First-principles data

According to ωB97M-V/SMD//B3LYP-D4, the aqueous cleavage of the Si-O bond of Si(C(CH3)3)(OH)2-OSiH3 (a cluster model of a low-k film or a silane's monolayer) by HF (3 further explicit waters, etchant at 1 mol/L, associative path) (remark: this method missed its lab check; in ωB97M-V/SMD it lies below a neighboring minimum, so is no barrier from that side) has a Gibbs energy of the second transition state relative to the separated reactants (H transfer, 25 °C) of 62.8 kJ/mol and a Gibbs energy of the third transition state relative to the separated reactants (Si-O breaks, 25 °C) of 54.4 kJ/mol.
According to ωB97M-V/C-PCM//B3LYP-D4, the aqueous reaction in which the HO2⁻ anion oxidizes the germanium–silicon bond of the SiGe model cluster Ge(OH)F2-SiH3 (multistep oxidation in 1 M etchant with 3 extra explicit solvent waters) (remark: this method missed its lab check; no saddle was found, so a constrained structure stands in for it) has a Gibbs energy of the second transition state relative to the separated reactants (Si-O forms, Ge-Si breaks and Ge-O breaks, 25 °C) of -0.1 kJ/mol.
At the ωB97M-V/SMD//B3LYP-D4 level, the aqueous oxidation of the Si-Si bond of Si(OH)3-SiH2PH2 (a cluster model of phosphorus-doped silicon) by peracetic acid (multistep oxidation in 1 M etchant with 3 extra explicit solvent waters) (remark: this method missed its lab check; in ωB97M-V/SMD it lies below a neighboring minimum, so is no barrier from that side) shows a Gibbs energy of the second transition state relative to the separated reactants (H transfer, 25 °C) of 56.1 kJ/mol.